Within hybrid DFT (HSE06), near-interfacial Si-site C in the SiO₂/4H-SiC(1-100) system (5.8 Å deep in the a-SiO₂ layer measured from interface 1, bonded to 4 O) (remark: one site in one model; its depth differs with its charge; this method missed its lab check) is found to have an isotropic C-13 hyperfine coupling of the atom with the most spin (charge state -1) of 676.1 MHz.
Within hybrid DFT (HSE06), C_i near the Al₂O₃/4H-SiC(0001) interface (amorphous Al₂O₃ on 4H-SiC(000-1) (C face), interface no. 2, 1.7 Å from the interface into the Al₂O₃, coordinated by 1 Al + 2 O at q = 0 and by 2 Al + 1 O at q = -4) (remark: one site in one model; its rebonding leaves an atom further out short of a bond; involves a charge that breaks a bond of the interface's own; the defect moves or rebonds away from this site; this method missed its lab check) is found to have an isotropic C-13 hyperfine coupling of the atom with the most spin (charge state -1) of 88.4 MHz.